Computed values

| Crystal | Space group | Case | Theory | Remark | Result | experimental value |
|---|---|---|---|---|---|---|
| Fe$_{3}$Pd$_{5}$ | P4/mmm | - | PBEsol | - | lattice constant a 2.704 Å; lattice constant c 14.85 Å | - |
| La3PdGa3Ge2 | P-62m | Bi substituting for Ge, 25% Bi | r2SCAN | - | lattice constant a 7.442 Å; lattice constant c 4.446 Å; mean distance from the doped site to its 9 nearest neighbours 3.216 Å; change in volume per atom 3.971 % | - |
| Zn6STe5 | Pm | - | r2SCAN | - | lattice constant a 7.344 Å; lattice constant b 4.247 Å; lattice constant c 10.37 Å | - |
| CdSiPAs | I212121 | Sn substituting for Si, 1 in 10 | r2SCAN | - | lattice constant a 5.784 Å; lattice constant b 5.861 Å; lattice constant c 10.83 Å; mean distance from the doped site to its 4 nearest neighbours 2.544 Å; change in volume per atom 1.809 % | - |
| YbCdGe | P31m | indium-on-cadmium substitution, 1-in-9 replacement | r2SCAN | - | lattice constant a 7.272 Å; lattice constant c 4.388 Å; mean distance from the doped site to its 12 nearest neighbours 3.171 Å; change in volume per atom 0.826 % | - |
| Mg3YNi8 | R3m | Ca substituting for Mg (next to 4 Mg and 12 Ni), 1 in 12 | r2SCAN | - | lattice constant a 4.851 Å; lattice constant c 23.87 Å; mean distance from the doped site to its 16 nearest neighbours 2.906 Å; change in volume per atom 1.030 % | - |
| ScAlO$_{3}$ perovskite | - | carbon-on-oxygen substitution (site 1 of 2), doped with 8.33% carbon | HSE06 | - | lattice constant a 5.205 Å; lattice constant b 7.454 Å; lattice constant c 4.934 Å; mean distance from the doped site to its 4 nearest neighbours 2.143 Å; change in volume per atom 3.479 % | - |
| ZrTeS$_{4}$ | - | bromine-on-sulfur substitution (next to 2 Te and 1 Zr) in a sheet, 1-in-48 replacement | r2SCAN | doubtful: the cells may differ in a second way, such as a distortion that only some of them made, so their differences needn't come from the stated change | lattice constant a 3.744 Å; lattice constant b 6.620 Å; height between the outermost atoms 3.550 Å; mean distance from the doped site to its 3 nearest neighbours 3.029 Å; change in area per atom 0.468 % | - |
| hexagonal Ga2S3 | P61 | Al substituting for Ga (site 2 of 2), 1 in 12 | HSE06 | - | lattice constant a 6.520 Å; lattice constant c 18.15 Å; mean distance from the doped site to its 4 nearest neighbours 2.268 Å; change in volume per atom -0.103 % | - |
| tetragonal PbTiO$_{3}$ | - | - | r2SCAN | - | lattice constant a 3.842 Å; lattice constant c 4.487 Å | a = 3.904, c = 4.15 Å (tetragonal perovskite, 298 K) |
| hexagonal WVS2Te2 | No. 187 | In_V center, 1 of 4 replaced | r²SCAN+D3(BJ) | - | lattice constant a 3.452 Å; lattice constant c 12.54 Å; mean distance from the doped site to its 6 nearest neighbours 2.609 Å; change in volume per atom 1.598 % | - |
| CuO | P4$_{2}$/mmc | tungsten-on-copper substitution, 1-in-16 replacement | r2SCAN | - | lattice constant a 2.906 Å; lattice constant c 5.204 Å; mean distance from the doped site to its 4 nearest neighbours 1.921 Å; change in volume per atom 2.392 % | - |
| ScAg$_{2}$Sb | P4/mmm | hafnium-on-scandium substitution, 1-in-8 replacement | r2SCAN | - | lattice constant a 4.105 Å; lattice constant c 4.796 Å; mean distance from the doped site to its 12 nearest neighbours 3.066 Å; change in volume per atom -0.309 % | - |
| delafossite YCuO$_{2}$ | R$\bar{3}$m | - | HSE06 | - | lattice constant a 3.527 Å; lattice constant c 17.08 Å | a = 3.533, c = 17.136 Å (delafossite) |
| Y$_{4}$Au$_{3}$Al | Pmm2 | indium-on-gold substitution (site 1 of 3), 1-in-12 replacement | r2SCAN | - | lattice constant a 3.796 Å; lattice constant b 4.572 Å; lattice constant c 11.21 Å; mean distance from the doped site to its 9 nearest neighbours 3.132 Å; change in volume per atom 0.942 % | - |
| PuNiGa | P31m | Ca substituting for Pu, 1 in 9 | PBEsol | not the ground state | lattice constant a 6.663 Å; lattice constant c 3.969 Å; mean distance from the doped site to its 15 nearest neighbours 3.107 Å; change in volume per atom 0.420 % | - |